According to PBEsol, tin substituting for phosphorus (site 1 of 2) in hexagonal calcium monophosphide (CaP) (space group P-62m, hexagonal) (sublattice concentration 1/18) (remark: doubtful) has a total spin moment per cell of 0.497 μ_B and a maximum local spin moment of 0.063 μ_B.

At the LDA level, a neutral arsenic vacancy (site 3 of 3) in monoclinic Al6PAs5 (space group C2, monoclinic) (48-atom simulation cell) (remark: doubtful: the moment doesn't fit the electron count, so bands are partly filled on this k-mesh) shows a total spin moment per cell of 0.886 μ_B and a maximum local spin moment of 0.048 μ_B.

According to PBEsol, arsenic substituting for selenium (next to 4 Zn) in rhombohedral Zn2Cd2SSe3 (space group R3m, rhombohedral) (sublattice concentration 1/12) (remark: doubtful: the moment doesn't fit the electron count, so bands are partly filled on this k-mesh) has a total spin moment per cell of 0.549 μ_B and a maximum local spin moment of 0.098 μ_B.

At the r²SCAN+rVV10 level, iridium substituting for magnesium in γ-dimagnesium silicate (sublattice concentration 1/8) shows a total spin moment per cell of 1 μ_B and a maximum local spin moment of 0.677 μ_B.

According to PBEsol+U, molybdenum substituting for niobium in rhombohedral NbSc2LiO6 (space group R3, rhombohedral) (sublattice concentration 1/4) has a total spin moment per cell of 1 μ_B.

At the vdW-DF2 level, aluminum substituting for iron in cubic PtFeSc2 (space group Fm-3m, cubic) (sublattice concentration 1/8) (remark: doubtful) shows a total spin moment per cell of 3.424 μ_B.

According to WC, a neutral Al vacancy (site 4 of 4) in Ga3Al4P6As (space group R3m) (42-atom cell) (remark: doubtful: the moment doesn't fit the electron count, so bands are partly filled on this k-mesh) has a total spin moment per cell of 1.344 μ_B and a maximum local spin moment of 0.197 μ_B.

At the PBEsol level, Ni substituting for Al in rhombohedral LaAlO3 (space group R-3c) (12.5% Ni) shows a total spin moment per cell of 1 μ_B and a maximum local spin moment of 0.768 μ_B.

According to SOGGA, chlorine substituting for tellurium (next to 3 Sc) in monoclinic Sc2SrTe4 (space group P2_1/m, monoclinic) (sublattice concentration 1/16) (remark: doubtful) has a total spin moment per cell of 0.092 μ_B and a maximum local spin moment of 0.020 μ_B.

According to PBEsol, a neutral native cesium interstitial in trigonal VCsS2O8 (space group P-3, trigonal) (36-atom simulation cell) has a total spin moment per cell of 7 μ_B and a maximum local spin moment of 1.836 μ_B.

At the r²SCAN level, Mo substituting for Nb in LiNbO2 (space group R3m) (1 in 13) shows a total spin moment per cell of 1 μ_B and a maximum local spin moment of 0.286 μ_B.

According to LDA, manganese substituting for silicon in chalcopyrite cadmium silicon diarsenide (space group I-42d, tetragonal) (doped with 25% manganese) has a total spin moment per cell of 3 μ_B and a maximum local spin moment of 3.057 μ_B.

At the r²SCAN+rVV10 level, a neutral fluorine vacancy (site 5 of 6) in triclinic Bi2BaF12 (space group P-1, triclinic) (30-atom simulation cell) shows a total spin moment per cell of 1 μ_B and a maximum local spin moment of 0.209 μ_B.

According to BLYP, germanium substituting for nitrogen in hexagonal Zr2N2Se (space group P6_3/mmc, hexagonal) (sublattice concentration 1/16) (remark: doubtful: the moment doesn't fit the electron count, so bands are partly filled on this k-mesh) has a total spin moment per cell of 0.710 μ_B and a maximum local spin moment of 0.152 μ_B.

According to HSE03, a neutral silver vacancy (site 2 of 2) in tetragonal AlMnAg2S4 (space group I-4, tetragonal) (32-atom simulation cell) has a total spin moment per cell of 15 μ_B and a maximum local spin moment of 4.147 μ_B.

At the TM level, Cr substituting for Ti (next to 10 Pd and 4 Ti) in Ti3Pd5 (space group P4/mmm) (1 in 12) (remark: doubtful) shows a total spin moment per cell of 2.427 μ_B.